At the DFT (PBE) level, Hg2BiBr (R3m) shows a density of states within about 0.2 eV of the Fermi level of 0.186 states/eV per atom.